First-principles data

| formula | symmetry | case | theory | remark | result |
|---|---|---|---|---|---|
| the gas-phase dissociative ionization e⁻ + SiH(OSiH3) → SiH + SiH3O⁺ (rearranged) + 2 e⁻ | - | - | ωB97M-V//ωB97X-D3(BJ) | not checked against measurements | thermochemical onset at 0 K 11.45 eV |
| SiF4/Ru(0001) adsorption system | - | - | r²SCAN+rVV10//rev-vdW-DF2 | the same calculation in rev-vdW-DF2 missed its lab check on binding energies | adsorption free energy in the harmonic approximation at 200 °C and 10 Pa 0.74 eV; adsorption free energy in the harmonic approximation at 300 °C and 10 Pa 0.94 eV; adsorption free energy in the harmonic approximation at 400 °C and 10 Pa 1.15 eV |
| tetragonal (P4mm) BaTiO3(001) sandwiched between short-circuited Rh(001) electrodes | - | 16 cation planes thick, ending in TiO2 below and BaO above, fcc Rh strained to fit the film, abrupt single-domain model, polarized toward the top interface, planes counted from the interface that the polarization points away from | r²SCAN+rVV10 | not checked against measurements | cation–anion polar displacement along the film normal in cation plane 13 0.15 Å; cation–anion polar displacement along the film normal in cation plane 14 0.15 Å; cation–anion polar displacement along the film normal in cation plane 15 0.14 Å; cation–anion polar displacement along the film normal in cation plane 16 0.16 Å |
| clean Si(001)-2×1, with its top layer of Ge | - | reaction PH3(g) → PH2* + H* (dissociative adsorption) at the two atoms of one dimer (bare Ge and bare Ge), 2.36 nm² cell | transition-state theory on HSE06-D3(BJ)//r²SCAN+rVV10 | r2SCAN+rVV10 missed its lab check on barriers | log10 of the gas-surface reaction rate in s⁻¹ per free site at a reactant gas pressure of 1 Torr and 400 °C 3.3; log10 of the gas-surface reaction rate in s⁻¹ per free site at a reactant gas pressure of 1 Torr and 600 °C 3.1; log10 of the gas-surface reaction rate in s⁻¹ per free site at a reactant gas pressure of 1 Torr and 800 °C 3.0; log10 of the gas-surface reaction rate in s⁻¹ per free site at a reactant gas pressure of 1 Torr and 1000 °C 3.0; log10 k_ads→TS (k in s⁻¹) at 400 °C 5.3; log10 k_ads→TS (k in s⁻¹) at 600 °C 6.9 |
| Al(CH3CH(CH2)CH3)(CH3) bound to the Al termination of γ-TiAl(110) | - | - | rev-vdW-DF2 | this method missed its lab check; some starts fell apart, so it may be short-lived | formation energy with Al(s), CH4(g) and H2(g) as reference states 2.13 eV |
| water interstitial (H2O or 2 OH) in amorphous In-Ga-Zn oxide of atomic ratio In:Ga:Zn = 1:3:6 | - | charge 0, as two hydroxyls, with O bonded to Zn at 1.93 Å, Zn at 1.93 Å, and O bonded to Ga at 1.86 Å, Zn at 1.92 Å | DFT (r2SCAN) | a learned potential made the glass | highest harmonic wavenumber of the defect with the host atoms frozen 3524 cm⁻¹; mean QTAIM charge of those O atoms -1.29 e |
| a free-standing (100) film of 6 cation layers cut from rock salt (Fm-3m) GaN | - | bare | HSE06 on r²SCAN+rVV10 geometries | this method missed its lab check; the k-mesh can miss a band edge | ionisation energy from the bulk band edge (mean of both faces) 5.17 eV |
| amorphous Ga-Zn-O with Ga:Zn = 1:2 | - | O atom (bonded to 1 Ga and 2 Zn at 1.79 to 1.97 Å), defect-free quenched configuration #2 | LAK on r²SCAN geometries | such values missed their lab check; a learned potential made the glass | ¹⁷O quadrupolar coupling constant C_Q 3.78 MHz |
| Cl at the Σ7 (321)[-111] symmetric tilt grain boundary in fcc Rh | - | one solute atom per 0.81 nm² | DFT (r2SCAN) | this method missed its lab check | segregation energy at the preferred site with respect to the substitutional position in bulk Rh (negative = exothermic) -1.62 eV |
| gas-phase reaction Zn(iPr-amd)2 + H2O → Zn(OH)(iPr-amd) + HiPr-amd | - | iPr-amd: N,N'-diisopropylacetamidinato | r²SCAN-D4//PBE0-D3(BJ) | not checked against measurements | reaction enthalpy ΔHr at T = 298 K 48.9 kJ/mol |
| HCN on the Si-terminated IrSi(011) surface (axes b < a < c) | - | - | detailed balance with unit sticking on RPBE//rev-vdW-DF2 | the same calculation in rev-vdW-DF2 missed its lab check on binding energies | lg(k_des/s⁻¹) at T = 200 °C 10.4; lg(k_des/s⁻¹) at T = 300 °C 11.5; lg(k_des/s⁻¹) at T = 400 °C 12.3 |
| native cobalt oxide, modelled as wurtzite CoO(0001) with 5.7 bridging OH/nm² | - | reaction HfCl4 → HfCl3* + Cl* at a full inhibitor layer of aniline (bound by aniline + OH* → C6H6N* + H2O; 3.6 per nm²), simulation cell cross-section 1.40 nm² | optB88-vdW//r²SCAN+rVV10 | not checked against measurements; other bonds change too; this method nearly closes the oxide's gap | E(adsorbed products) − E(separated reactants) -2.98 eV |
| bare, distorted (100) surface of cubic TaN | - | surface Ta atom (bonded to 5 N, and to N of the adsorbate; 0.5 Å below the adsorbate-free surface's top heavy atom; one of 2 alike) beside intact adsorbed NH2, surface coverage 0.65 nm⁻² | r²SCAN+rVV10 | the thin slab distorts; the surface is metastable, as it has a lower form | shortest Ta–N bond length 2.19 Å; largest bond length d(Ta–N) 2.41 Å; tantalum–nitrogen bond distance to the adsorbate 2.26 Å |
| Y-doped wurtzite GaN with Y on 8.33% of cation sites | - | (0001) film, εxx = εyy = -1%, single SQS cell (Ga44Y4N48) | DFT (r2SCAN) | not checked against measurements | stiffened longitudinal acoustic velocity along c 7.65 km s⁻¹ |
| first transition state in the aqueous cleavage of the Si-Si bond of Si(OH)F2-SiH3 (a cluster model of silicon) by HF2⁻ | - | 3 further explicit waters, etchant at 1 mol/L, associative path; at this point: Si-F forms and H transfer | B3LYP-D4/C-PCM | - | r(Si–Si_leaving) 2.326 Å; imaginary frequency magnitude 146 cm⁻¹; length of the forming Si–F bond 2.302 Å; ∠(forming bond, bond to LG) 74 ° |
| CsCl-type HgLu | - | structure optimized with r2SCAN | PBEsol + Boltzmann transport with a constant relaxation time | the same calculation in r2SCAN missed its lab check on Hall coefficients for a constant mean free path | ordinary Hall coefficient for ωcτ ≪ 1 at 295 K (RH < 0 for electrons) 0.381 ×10⁻¹⁰ m³/C |
| the reaction Ti(CH3CH(CH3)O)3(NH3)* → Ti(CH3CH(CH3)O)2(NH3)* + CH3CH(CH3)O* on N/Ti-terminated TiN(100) | - | - | rev-vdW-DF2 | this method missed its lab check | forward activation barrier from the adsorbed reactant 1.37 eV |
| the gas-phase reaction iPr-dad → CH3CH(CH3)NCHCHNH + CH3CHCH2 | - | iPr-dad: 1,4-diisopropyl-1,4-diazabutadiene | RPBE//PBE0-D3(BJ) | not checked against measurements | reaction enthalpy ΔrH at T = 298 K 62.5 kJ/mol |
| P-4m2 phase of Si3Ge with 1.5×10²¹ phosphorus atoms per cubic centimeter filling 4.17% of the silicon lattice positions | - | ordered alloy, periodic array of neutral dopants, site beside 4 Si, at the undoped r2SCAN lattice, site symmetry -42m, no spin-orbit coupling | LAK on r²SCAN geometries | the same calculation in HSE06 missed its lab check; another form is close in energy, and other methods may prefer it | calculated doped-minus-undoped band gap difference using the host-like band edges 0.058 eV |
| gas-phase reaction LuEt3 → LuHEt2 + C2H4 | - | - | PBE0-D3(BJ) | not checked against measurements; the saddle lies below the separated products | Δ‡H at 298 K (one step) 78.7 kJ/mol; one-step activation entropy at 298 K and 1 bar -16 J/(mol K) |
| the gas-phase protolysis Si(CH3)3(N(CH3)2) + HCl → SiCl(CH3)3 + HN(CH3)2 | - | - | r²SCAN-D4//ωB97X-D3(BJ) | - | enthalpy change of the reaction at 298 K -59.0 kJ/mol |
| OH-terminated amorphous Al2O3 (7.2 OH nm⁻²) | - | reaction C5H9O2* + H* → tBuCOOH at a full inhibitor layer of pivalic acid (bound by tBuCOOH + OH* → C5H9O2* + H2O; 3.6 per nm²), simulation cell cross-section 1.11 nm² | transition-state theory on r²SCAN+rVV10 | this method missed its lab check on layers' densities and losses; one patch of a glass that a learned potential made; the slab has a lower form | Arrhenius Ea,fwd at 250 °C 0.89 eV; forward log10 A (A in s⁻¹, 250 °C) 13.5; log10[k₊ (s⁻¹)] for the forward reaction at 250 °C 5.0; log10(k_−1/s⁻¹) for the reverse step at 250 °C 9.4; −kB d ln k_des/d(1/T) of the gaseous product at 250 °C 1.03 eV; log10 A (s⁻¹) for desorption of the gaseous product at 250 °C 18.2 |
| Re | P63/mmc | hydrogen interstitial defect (H_i), p(H2) = 1 bar, compound formation neglected | DFT (r2SCAN) | - | log10 of the hydrogen solubility (atoms per host atom) at 100 °C -4.7; log10 of the hydrogen solubility (atoms per host atom) at 400 °C -4.1; log10 of the hydrogen solubility (atoms per host atom) at 800 °C -3.8 |
| gas-phase reaction SiF3(OEt) → SiHF3 + MeCHO | - | - | ωB97M(2)//PBE0-D3(BJ) | not checked against measurements | Δ‡H at 298 K (one step) 310.1 kJ/mol |
| melt-quenched amorphous InGaZnO4 (quench rate 270 K/ps) | - | Ga atom (bonded to 5 O; 2.93 Å from the defect) at interstitial H (charge -1; as H on metal; nearest metals Zn at 1.6 Å, In at 2.1 Å, Ga at 2.3 Å, Ga at 2.9 Å and Ga at 3.0 Å) | LAK on r²SCAN geometries | such values missed their lab check; a learned potential made the glass; usually not the lowest form at this charge | ⁷¹Ga quadrupole coupling C_Q (eQV_zz/h) 18.9 MHz |
| Si(100)-(2×1) with H-Si-Si-H surface dimers | - | reaction Si-H* + SiCl4 → Si-SiCl3* + HCl (ligand exchange on a hydrogen-ended surface), periodic surface cell, 1.18 nm² | transition-state theory on r²SCAN+rVV10 | not checked against measurements | log10 of the gas-surface reaction rate in s⁻¹ per free site at a reactant gas pressure of 1 Torr and 100 °C -21.4; log10 of the gas-surface reaction rate in s⁻¹ per free site at a reactant gas pressure of 1 Torr and 200 °C -16.4; log10 of the gas-surface reaction rate in s⁻¹ per free site at a reactant gas pressure of 1 Torr and 300 °C -13.1; log10 of the gas-surface reaction rate in s⁻¹ per free site at a reactant gas pressure of 1 Torr and 400 °C -10.7; log10 k_ads→TS (k in s⁻¹) at 100 °C -13.7; log10 k_ads→TS (k in s⁻¹) at 200 °C -8.1 |
| the aqueous cleavage of the B-O bond of B(OH)F-OSi(OH)3 (a cluster model of borosilicate glass) by HF | - | 3 further explicit waters, etchant at 1 mol/L, associative path | r²SCAN-D4/SMD//B3LYP-D4 | this method missed its lab check | ΔG(separated reactants → reactant complex) at 25 °C 10.5 kJ/mol; G(TS1) − G(separated reactants) for B–F bond formation with H transfer at 25 °C 26.9 kJ/mol; ΔG(INT1, adduct) at 25 °C relative to separated reactants -16.0 kJ/mol; Gibbs free energy of the second intermediate (adduct) relative to the separated reactants at 25 °C 3.4 kJ/mol; ΔG(separated reactants → B-O cleavage TS3) at 25 °C 24.0 kJ/mol; G_rel of the product complex (25 °C, reference: infinitely separated reactants) -5.0 kJ/mol |
| hydroxylated monoclinic HfO2(-111), with 2.3 terminal OH and 2.3 bridging OH per nm² | - | reaction HfCl4 → HfCl3* + Cl*, 1.31 nm² cell | r²SCAN+rVV10 | other bonds change too | dTS(Hf–O) of the bond formed in the reaction 2.15 Å; dTS(Cl–Hf) of the bond formed in the reaction 2.45 Å; Hf–Cl separation at the saddle point for the bond that breaks 3.57 Å; TS imaginary frequency (lower bound) 99 cm⁻¹ |
| bare Mo(110) | - | reaction Ru(EtCp)(dmpd) → Ru(EtCp)* + dmpd* (Ru(EtCp)(dmpd) = (2,4-dimethylpentadienyl)(ethylcyclopentadienyl)ruthenium), 1.12 nm² cell | r²SCAN+rVV10 | not checked against measurements | E(adsorbed products) − E(separated reactants) -5.34 eV |
| the gas-phase ion-pair formation e⁻ + Hf(O)H → HfO⁺ + H⁻ + e⁻ | - | - | B2GP-PLYP-D3(BJ)//ωB97X-D3(BJ) | not checked against measurements | thermochemical onset at 0 K 9.39 eV |
| gas-phase reaction GaI3 + H2S → GaI2(SH) + HI | - | - | PBE0-D3(BJ) | not checked against measurements; the saddle lies below the separated products; the barrier from the reactants' complex may be much higher | one-step barrier height in enthalpy at 298 K with respect to the free reactants 20.2 kJ/mol; Eyring activation entropy of one step at 298 K and 1 bar, with separated reactants as reference -143 J/(mol K) |
| freestanding (112)-oriented tetragonal Hf0.5Zr0.5O2 (P42/nmc) thin film with a thickness of 4 cation layers | - | indexed with a = 3.6 Å, b = 3.6 Å, c = 5.2 Å, alternating Hf/Zr layers, no adsorbates | r²SCAN+rVV10 | not checked against measurements; the film left that phase as it relaxed, and what it became depends on the search | cation interlayer distance d_1,2, counted from the surface and averaged over the two sides of the slab 1.163 Å; cation interlayer distance d_2,3, counted from the surface and averaged over the two sides of the slab 2.570 Å |